Q: What does PBEsol + SOC give for YHf$_{2}$N$_{3}$ (No. 164)?
A: The dimensionless electron–phonon coupling (EPC) strength λ is 0.53, the share of the total EPC constant due to the three lowest-frequency phonon branches is 18 %, the superconducting critical temperature T$_{c}$ is 2.8 K, the anisotropic superconducting transition temperature is 2.9 K, the McMillan superconducting critical temperature is 3.3 K and the T$_{c}$^AD is 3.4 K.